Computed values

Formula & System & Method & Remark & Result \\
\hline
Ge- or Si-site Al at the SiO2-on-Si0.5Ge0.5(001) interface & 0.81×10¹⁴ atoms/cm² & r²SCAN & includes band bending; an idealized interface; this method failed its lab check & dopant-induced potential step at the SiO2/Si0.5Ge0.5 interface (positive when SiO2 bands rise relative to Si0.5Ge0.5) 0.44 eV \\
Bi (0001) on Si-terminated W5Si3 (110) & - & r²SCAN+rVV10 & - & reversible work per unit area to separate the interface into two free surfaces 0.89 J/m^2; wetting angle θ 0 °; metal–substrate distance 1.92 Å \\